Within LAK, trigonal LiNbO3 is found to have a ΔE (vs. P4mm phase) of -88.07 meV atom⁻¹.